Ta$_{3}$W$_{13}$ [#38] | MACE-MPA-0 (machine-learned potential) | cell volume per atom 16.4 Å³ per atom